compound, space group, theory, bulk modulus [GPa]
Cs5CuSb2, R-3m, DFT (PBEsol), 14
ZnCd2Mg2S5, Cm, SevenNet-l3i5 (machine-learned potential), 56
GaNi2La, P63/mmc, DFT (PBEsol), 93
Mg6STeSe4, C2/m, r2SCAN meta-GGA, 65
CaBa4Te5, R-3m, DFT (PBEsol), 34
Al5CuCo2Ru2, P4/mmm, DFT (PBEsol), 185
Ga3CoLa3Ge2, P-62m, DFT (PBEsol), 76
GaAlMgSe2Te2, C2, HSE06 hybrid DFT, 38
W6Ta, R-3, PET-MAD-S 1.6 (machine-learned potential), 221
Ga2Pt2Ca, P4/nmm, DFT (PBEsol), 120
Cu4Si2SeS5, Cm, PET-OMAD-S (machine-learned potential), 87
CuFe4Ni3, Cmmm, EAM (force field), 133
Hf2La2O5Se2, I4/mmm, MACE-MPA-0 (machine-learned potential), 99
PdPt4Zr, Cmcm, EAM (force field), 178
Ba2PtAs2, C2/m, PET-OMat-S (machine-learned potential), 47
Ta3CaBa4O12, Im-3m, MACE-MPA-0 (machine-learned potential), 130